Calculated properties

| crystal | case | method | remark | minimum bond distance r_min(Hf–O) [Å] | longest Hf-O bond distance [Å] | length of the Hf-Cl bond to the adsorbed species [Å] |
|---|---|---|---|---|---|---|
| HfO2(001) (monoclinic, clean surface) | surface Hf atom (bonded to 5 O, and to Cl of the adsorbate; 0.8 Å below the adsorbate-free surface's top heavy atom; one of 2 alike) beside intact adsorbed TiCl4, coverage 0.95 per nm² | r²SCAN+rVV10 | the surface is metastable, as it has a lower form; at best metastable, as a reacted form is lower | 1.99 | 2.26 | 2.71 |